First-principles data

Calculations on outward diffusion of O at the TiN(100) surface (O coverage 5.6 atoms/nm² (4 per cell), most weakly bound atom moving from its most stable subsurface site (depth ≤ 2.15 Å) to its most stable surface site, the rest staying adsorbed) with RPBE on rescaled rev-vdW-DF2 geometries (remark: not checked against measurements; a host atom moved far off its site; a lower route may have been missed) yield an overall barrier (without zero-point energy) of 0.13 eV.
Calculations on the H–H complex (H_i–H_i) in theta-Al2O3 (charge +1, spin 1/2, about C1 symmetry, nucleus: O with 1 H at 1.55 Å and 3 Al at 1.78 to 1.93 Å, 1.55 Å from the atom with the most spin) with PBEsol on HSE06 geometries (remark: this charge is never the stable one) yield an isotropic ¹⁷O hyperfine coupling a of -112 MHz, an axial ¹⁷O hyperfine coupling b (A∥ = a + 2b) of -28.3 MHz, a quadrupole coupling eQVzz/h of ¹⁷O of -0.66 MHz and a net spin on the atom (in its Voronoi cell) of 0.176 electrons.
Calculations on Rh(CH2CHCH2)3_ads → Rh(CH2CHCH2)2_ads + CH2CHCH2_ads on the Rh(111) slab (areal density of preadsorbed CH2CHCH2 = 3.2 nm⁻²) (in-plane cell area 1.57 nm²) with harmonic transition-state theory on RPBE//rev-vdW-DF2 (remark: only an estimate, as no saddle converged; may be too fast, as any rise to the separated fragments isn't counted; the reactant is unbound in this method, so this means little) yield a log10 of the forward rate constant in s⁻¹ (200 °C) of -20.3, a log10 of the forward rate constant in s⁻¹ (300 °C) of -14.6 and a log10 of the forward rate constant in s⁻¹ (400 °C) of -10.6.
Calculations on one F atom replacing one O atom in amorphous In-Zn oxide (In:Zn atomic ratio 2:1) (parent site O, CN = 4: Zn (1.98 Å), In (2.12, 2.12, 2.59 Å)) with DFT-HSE06 (remark: a learned potential made the glass; not checked against measurements; one site in one model) yield a Fermi level, counted upwards from the conduction band minimum, at which the ion takes two electrons and parts into a neutral O vacancy and a distant ion (charge +1) of 1.38 eV.
Calculations on an In atom (bonded to 5 O at 2.09 to 2.38 Å) in a-In-Zn-O (cation ratio In:Zn = 1:1) (quenched structure 7, no defects) with HSE06 on r²SCAN geometries (remark: such values missed their lab check, which had only other elements; a learned potential made the glass) yield a quadrupole coupling C_Q of ¹¹⁵In of -206 MHz.
With LC-ωPBE-D3(BJ)/SMD//B3LYP-D4, we obtain for the wet-etch step in which aqueous H2F3⁻ breaks the Si-O bond of the SiO2 cluster model SiF3-OSiH3 (3 additional explicit water molecules, 1 M etchant, associative mechanism) (remark: this method missed its lab check) a Gibbs energy of the second transition state relative to the separated reactants (Si-F forms and 4 H transfers, 25 °C) of 13.3 kJ/mol, a Gibbs energy of the second intermediate relative to the separated reactants (adduct, 25 °C) of -32.1 kJ/mol and a Gibbs energy of the third transition state relative to the separated reactants (Si-O breaks, 25 °C) of -5.8 kJ/mol.
With ωB97M-V/SMD//B3LYP-D4, we obtain for hydrolysis of the Si–Ge bond in the SiGe cluster model SiF3-Ge(GeH3)3 by H2O in aqueous solution (3 additional explicit water molecules, pure water, associative mechanism) (remark: this method missed its lab check) a Gibbs energy of the reactant complex relative to the separated reactants (25 °C) of 23.4 kJ/mol, a Gibbs energy of the first transition state relative to the separated reactants (Si-O forms and H transfer, 25 °C) of 54.2 kJ/mol, a Gibbs energy of the first intermediate relative to the separated reactants (adduct, 25 °C) of 18.4 kJ/mol, a Gibbs energy of the second transition state relative to the separated reactants (Si-Ge breaks, 25 °C) of 75.2 kJ/mol, a Gibbs energy of the second intermediate relative to the separated reactants (with the bond broken and a new group on the center, 25 °C) of 57.9 kJ/mol and a Gibbs energy of the product complex relative to the separated reactants (25 °C) of -60.8 kJ/mol.
Calculations on a surface F atom (bonded to Al; 0.1 Å below the adsorbate-free surface's top heavy atom; one of 7 alike) beside intact adsorbed SiH2Cl2 on AlN(0001) with 3/4 ML of F (1 ML = one per top-layer Al atom) (coverage 1.00 × 10¹⁴ cm⁻²) with r²SCAN ΔSCF on r²SCAN+rVV10 geometries (remark: its lab check passed, but had no case like this; the slab has an unscreened polarization field; the slab's own field lowers the top's lines by roughly 0.55 eV against the substrate's; at best metastable, as a reacted form is lower; a bond of the surface opens) yield a core-level F 1s binding energy (from the vacuum level of the adsorbate-free surface, calibrated to one measured line) of 690.06 eV.